First-principles data

At the GGA-PBEsol level, stannite Cu$_2$HgGeTe$_4$ in I$\bar{4}$2m, #121 (remark: without LO-TO splitting) shows a highest zone-center phonon of 220 cm-1.
According to r2SCAN meta-GGA, the (010) facet of TiWB$_2$ in Pmc2$_1$, #26 (4.5 Å film) has a surface energy of 4.0 J/m2.
According to AM05, Sr2CaPt8Pd in C2/m has a density of states within about 0.4 eV of the Fermi level of 0.622 states/eV per atom.
According to DFT-LDA, the (100) facet of UCuSb$_2$ in P4/nmm, #129 (6.4 Å film) has a surface energy of 1.3 J/m2.